First-principles data

DFT (r2SCAN) run on Si [Fd-3m], interstitial Mg at the perfect screw dislocation, Burgers vector 1/2⟨110⟩, line along ⟨110⟩, core structure: glide set, reconstructed with a double period, one defect per 15.4 Å of line (remark: an electronic state is unsure) finished: shortest interatomic distance to Mg at the core in charge state +1 = 2.72 Å, q_Löwdin(Mg) at the dislocation core, defect charge q = +1 = 1.55 e, Hirshfeld μ(Mg), core site, charge state +1 = 0.03 μ_B, distance from the dislocation core center to the most stable site, q = +1 = 1.3 Å, excess Voronoi volume of its most stable site in the clean dislocation core, for charge state +1 = 4.7 %
DFT (r2SCAN) run on SiC [F-43m], Mg on Si's site at the Si core of the 90° Shockley partial, Burgers vector 1/6⟨112⟩, line along ⟨110⟩, glide plane (111), core structure: glide set, with the double-period reconstruction, one defect per 12.3 Å of line finished: nearest-neighbour distance of Mg in the bulk, charge state -1 = 2.06 Å, Löwdin charge of Mg in the bulk, charge state -1 = 1.55 e, Hirshfeld magnetic moment of Mg in the bulk in charge state -1 = 0.06 μ_B
DFT (r2SCAN) run on additional magnesium atom in the amorphous Zn2SiO4 matrix, total cell charge 0, mean over cells of the lowest-energy site (remark: this method missed its lab check; a learned potential made the glass; charge or spin leaves the guest in some cells) finished: nearest-neighbor distance of Mg = 1.99 Å
DFT (r2SCAN) run on hexagonal AlN (aluminum nitride) [P63mc], interstitial magnesium at an undissociated basal-plane screw dislocation, Burgers vector 1/3⟨11-20⟩, line along ⟨11-20⟩, core structure: shuffle set, in the middle of a six-membered ring, one defect per 12.4 Å of line finished: shortest interatomic distance to Mg at the core in charge state +1 = 1.90 Å, q_Löwdin(Mg) at the dislocation core, defect charge q = +1 = 1.68 e, distance from the dislocation core center to the most stable site, q = +1 = 1.3 Å, excess Voronoi volume of its most stable site in the clean dislocation core, for charge state +1 = 2.0 %
DFT (r2SCAN) run on additional magnesium atom in the amorphous Y2O3 matrix, total cell charge +2, mean over cells of the lowest-energy site (remark: this method missed its lab check; a learned potential made the glass) finished: nearest-neighbor distance of Mg = 1.97 Å
DFT (r2SCAN) run on an extra Mg atom in amorphous Si4O5N2, charge +2, mean over cells' lowest sites (remark: this method missed its lab check; a learned potential made the glass) finished: nearest-neighbor distance of Mg = 2.00 Å